Within r2SCAN+rVV10, a free-standing ZrO2 slab (parent phase: polar orthorhombic Pca21, orientation: (100), cation layers: 6) (polar axis c, 1×2 cell, bare, doped with 1 Zn for Zr and 1 O vacancy per 51 Å² cell, dopants in the middle layers) (remark: not checked against measurements; the doped film is only metastable) is found to have a ⟨ECoN⟩ of Zn of 4.1, a mean distance from Zn to its bonded neighbours of 1.995 Å, an avg. Zn partial charge (Bader) of 1.36 e, a distance from the O vacancy to the nearest Zn atom of 2.43 Å and a change in bond vectors far from the dopant atoms (mean) of 0.09 Å.